First-principles data

We ran GW (G0W0@PBE) on HgF2 (Fm-3m) (at 2.5 GPa) and found that its calculated energy band gap is 2.6 eV.
When Mg$_3$SbBi (P3m1) (under biaxial strain of +1.6% in the (0001) plane) is calculated with PBE+D3(BJ) (remark: without LO-TO splitting), the highest optical phonon frequency at Γ is 242 1/cm.
We ran HSE06 on Ni$_4$TiPbO$_8$ (F$\bar{4}$3m) (remark: not the ground state) and found that its magnetic moment per atom is 0.6 μB/atom.
When TaMoN$_2$ (P$\bar{3}$m1) is calculated with MACE-MPA-0 (machine-learned potential), the elastic tensor component C$_{44}$ is 141.9 GPa, the Poisson's ratio (Voigt–Reuss–Hill average) is 0.314, the polycrystalline P-wave velocity is 7.017 km s⁻¹, the S-wave velocity of the polycrystalline material is 3.657 km s⁻¹ and the Debye temperature from elastic constants is 555.9 K.
When L21 AuAgZn$_2$ (under biaxial strain of +0.8% in the (001) plane) is calculated with PBE, the frequency of the lowest Γ-point optical mode (negative values denote imaginary frequencies) is 105.3 1/cm.
When Ga$_2$NAs (P3m1) (under biaxial strain of -0.5% in the (10$\bar{1}$0) plane) is calculated with PBE, the cell volume per atom is 17 Å³ per atom.
When Hf$_2$Zr$_2$CN$_3$ (R$\bar{3}$m) (+3% (0001) biaxial strain, out-of-plane dimension fixed) is calculated with PBE, the average DOS within approximately ±0.2 eV of the Fermi level is 0.331 states/eV per atom, the ΔE vs. the undeformed cell is 37.34 meV atom⁻¹ and the half-trace of the in-plane stress tensor (compression negative) is 15.52 GPa.
We ran MACE-MPA-0 (machine-learned potential) on Sr2ZrSnO6 (Pmm2) and found that its E$_f$ is -2.8 eV/atom.
We ran PBE on HfNbC$_2$ (P4/mmm) (under biaxial strain of -0.8% in the (100) plane) (remark: without LO-TO splitting) and found that its highest optical phonon frequency at Γ is 632 1/cm.
We ran GFN1-xTB (tight binding) on TiO$_2$ (Fd$\bar{3}$m) and found that its effective mass of electrons is 1.76 mₑ. In the lab, TiO2 (anatase, I41/amd) shows an electron mass of 1 m_e (smallest effective mass, slightly oxygen-deficient).
We ran r2SCAN on 4H-ZnS (+3% (0001) biaxial strain, out-of-plane dimension fixed) and found that its effective mass of electrons is 0.19 mₑ. Experimentally, unstrained ZnS (phase not stated) has an electron mass of 0.28 m_e (300 K).
When VTiCN (P4/mmm) (under uniaxial strain of +1% in the [001] direction) is calculated with PBEsol, the calculated energy band gap is 0.0 eV.